formula  symmetry  case  method  remark  net spin moment of the cell [μB]  largest spin moment on one atom [μB]
ordered Mo0.5W0.5Se2  P-6m2, #187  Bi substitutional on Se (Bi_{Se}) (next to 3 Mo), 1 in 16  DFT-HSE06  doubtful  0.000  0.000
LaSc2BiO6  R3, #146  Zr substitutional on Sc (Zr_{Sc}) (site 2 of 2), 12.5% Zr  DFT-PBEsol  -  0.999  0.366